Simulation summary

## non-crystalline InGaZnO4, O atom (bonded to 2 Ga and 1 Zn; 3.81 Å from the defect) at an O vacancy (charge 0; the missing O was bonded to 1 In and 3 Zn; nearest metals Zn at 1.6 Å, Zn at 1.8 Å, In at 1.9 Å, Zn at 2.5 Å and Ga at 3.3 Å)
LAK on r2SCAN geometries results
remark: such values missed their lab check; a learned potential made the glass
quadrupole coupling C_Q of ¹⁷O: 4.84 MHz